First-principles data

formula; case; functional; remark; surface segregation energy from a substitutional site in bulk Mo, solute at its most stable site on either fracture surface (negative if bound) [eV]
Cr at the Σ5 (310)[001] symmetric tilt grain boundary in bcc Mo; one solute atom per 0.78 nm²; r2SCAN meta-GGA; not checked against measurements; -0.86